Simulation summary

Q: What does DFT (r2SCAN) give for SrIrF$_6$ (space group P-1)?
A: The μ_0M_s is 0.11 T.

Task: estimate the DFT (r2SCAN) result for Zr$_4$GeN$_2$ (space group Cmcm).
Answer: bare plasma frequency ω$_{pl}$ 2.98 eV, rms band velocity at the Fermi level 3.66 ×10⁵ m/s, ρ$_{0λ}$ product 21.9 ×10⁻¹⁶ Ω m², minimum plasma energy ħω_p 2.33 eV, plasma frequency along the direction where it is highest 3.72 eV and product of bulk resistivity and mean free path (ρ$_{0λ}$) along the optimal axis 14.8 ×10⁻¹⁶ Ω m²

Q: What does DFT (r2SCAN) give for CaAu$_6$Al (space group P4/mmm)?
A: The free-carrier plasma energy without interband screening is 5.28 eV, the lowest principal unscreened plasma frequency is 4.33 eV, the −ε$_1$/ε$_2$ at 633 nm is 1.4, the solar absorptance at zero transmittance is 27 %, the light transmittance τ$_v$ of a 10 nm layer is 40 % and the hyperbolic spectral bandwidth Δ(ħω) is 0.00 eV.

Task: estimate the r2SCAN+rVV10 result for La$_2$GaSb (space group Cmcm).
Answer: mean Bader charge on lanthanum atoms 1.47 e, mean Bader charge on gallium atoms -1.28 e and mean Bader charge on antimony atoms -1.65 e

Task: estimate the DFT (r2SCAN) result for La$_2$Pt$_3$CuSn$_4$ (space group P-4m2).
Answer: DOS at the Fermi level 0.41 per eV per atom

Task: estimate the r2SCAN+rVV10 result for Sr$_7$Sb$_3$N$_2$ (space group I4/mmm).
Answer: L* value 56, CIELAB a* -2, b* (CIELAB color) -8 and chroma C* 9

Task: estimate the DFT (r2SCAN) result for CaPa$_2$F$_{11}$ (space group Ibam).
Answer: μ_0M_s 0.048 T and spin polarisation P(E$_F$) 100 %

Task: estimate the DFT (r2SCAN) result for the 99Ru Mössbauer effect in PuRuB$_4$ (space group Cmmm).
Answer: chemical isomer shift of Ru relative to ruthenium metal -0.19 mm/s, electric quadrupole interaction parameter eQV_zz for ruthenium 0.24 mm/s, V$_{zz}$ at the Ru nucleus 3.09 ×10²¹ V/m² and η of the EFG at Ru 0.74

Q: What does DFT (r2SCAN) give for Hf4NiP (space group P4/mcc)?
A: The stiffness matrix element C$_{11}$ is 237 GPa, the stiffness matrix element C$_{12}$ is 130 GPa, the stiffness matrix element C$_{13}$ is 88.9 GPa, the stiffness matrix element C$_{33}$ is 240 GPa, the stiffness matrix element C$_{44}$ is 85.8 GPa and the stiffness matrix element C$_{66}$ is 48.3 GPa.

Task: estimate the r2SCAN+rVV10 shifted to the HSE06 gap result for CsGeSbBr$_6$ (space group P312).
Answer: real part of the refractive index at 589 nm with the electric field perpendicular to c 2.20 and RI at 589 nm (along c) 2.16

Q: What does DFT (r2SCAN) give for LaCdSnH (space group P4/nmm)?
A: The average volume per atom is 21 Å³ per atom.

Q: What does r2SCAN+rVV10 give for Na2TlInI6 (space group R3)?
A: The number of 6s electrons per thallium atom in filled states is 2.0, the occupied Tl 6s band center relative to the valence band maximum is -3.81 eV, the number of 6p electrons per thallium atom in filled states is 1.0, the number of 5s electrons per indium atom in filled states is 1.0, the occupied In 5s band center relative to the valence band maximum is -5.59 eV and the number of 5p electrons per indium atom in filled states is 1.7.

Q: What does DFT (r2SCAN) give for SrCaGe (space group Pnma)?
A: The density of states effective mass for electrons is 0.41 m₀, the effective conduction band density of states (300 K) is 6.5e+18 cm⁻³, the energy of the next conduction band above the lowest one is 0.64 eV, the hole effective mass is 0.72 m₀, the hole density-of-states effective mass is 1.9 m₀ and the effective DOS N$_v$ (T = 300 K) is 6.6e+19 cm⁻³.

Q: What does DFT (r2SCAN) give for Sr3ZnAl4O10 (space group Pca21)?
A: The m$_h$* (∥ c) is 4.1 m₀ and the hole effective mass along the b axis is 18 m₀.

Q: What does DFT (r2SCAN) give for fergusonite praseodymium orthoniobate?
A: The stiffness matrix element C$_{46}$ is 9.1 GPa.

Q: What does DFT (r2SCAN) give for LaCuAl$_4$Ge$_2$ (space group R-3m)?
A: The ⟨V$_{Bader}$⟩(La) is 23.2 Å³, the ⟨V$_{Bader}$⟩(Cu) is 29.6 Å³, the ⟨V$_{Bader}$⟩(Al) is 9.5 Å³ and the ⟨V$_{Bader}$⟩(Ge) is 33.7 Å³.